Calculated properties

harmonic transition-state theory on r²SCAN+rVV10//rev-vdW-DF2 predicts that the elementary step MoO2I2* → MoO2I* + I* on CO-covered Mo(110) with 10.7 preadsorbed CO per nm² (1.12 nm² cell) (remark: the same calculation in rev-vdW-DF2 missed its lab check on clean surfaces' barriers; the barrier may be too high, as the path starts above the reactants' lowest state; the saddle has no imaginary mode on a rigid slab; the layer rearranges into a higher form than its reference, and a lower one may exist; may be too fast, as any rise to the separated fragments isn't counted) has a log10(s_r) at 300 °C, with s_r the reactive sticking coefficient without blocking by the layer of -0.1.

harmonic transition-state theory on optB88-vdW//rev-vdW-DF2 gives the dissociation of adsorbed HCHO into HCO* and H* on Ru(0001) carrying 0.6 p-cymene per nm² (1.59 nm² cell, cymene: p-cymene) (remark: the same calculation in rev-vdW-DF2 missed its lab check on clean surfaces' barriers; any barrier to entering the layer is left out) a log10(s_r) at 300 °C, with s_r the reactive sticking coefficient without blocking by the layer of 0.0.

harmonic transition-state theory on rev-vdW-DF2 gives the reaction Rh(acac)(cod)* → Rh(CH3C(O)CHC(CH2)O)(cod)* + H* on Rh(111) precovered with 11.4 Al per nm² (1.57 nm² cell, acac: acetylacetonate, cod: 1,5-cyclooctadiene) (remark: this method missed its lab check on clean surfaces' barriers; the layer has a lower arrangement that the search missed; the surface itself rearranges; the search may have missed a lower arrangement of the layer; may be too fast, as any rise to the separated fragments isn't counted) a log10 of the reactive sticking probability at 300 °C of 0.0.

harmonic transition-state theory on RPBE//rev-vdW-DF2 gives IrCl(CO)3(a) → IrCl(CO)2(a) + CO(a) on Ir(111) precovered with 3.9 × 10¹⁴ C2H5/cm² (1.03 nm² cell) (remark: the layer rearranges into a higher form than its reference, and a lower one may exist; may be too fast, as any rise to the separated fragments isn't counted) a log10(s_r) at 300 °C, with s_r the reactive sticking coefficient without blocking by the layer of -12.5.